Computed values

B19 PdTi (Pmma, #51), (111) slab
functional: DFT (r2SCAN)
specific surface energy: 1.74 J/m2

B₃FeRh₆ (Cm, #8), (110) slab
functional: DFT (r2SCAN)
specific surface energy: 2.10 J/m2